{"formula": "ScCoC2", "sg": "Amm2", "xc": "r²SCAN", "cell volume per atom [Å³ per atom]": 10}